Simulation summary

| Formula | Case | Method | r(Ge-F) at the TS, bond formed [Å] | r(Ge-H) at the TS, bond formed [Å] | Fluorine-hydrogen distance in the transition-state geometry, for the bond that breaks [Å] | Ge···Ge separation in the transition state, a bond that is broken [Å] | Minimum possible magnitude of the TS imaginary frequency [cm^-1] |
|---|---|---|---|---|---|---|---|
| Ge(111), with one H on each top Ge atom | etch step (*Ge)3Ge(CH3) + HF(g) → (*Ge)2GeF(CH3) + *GeH (HF breaking the Ge-Ge back bond), 1.25 nm² cell | r2SCAN+rVV10 | 2.06 | 1.79 | 1.10 | 3.26 | 409 |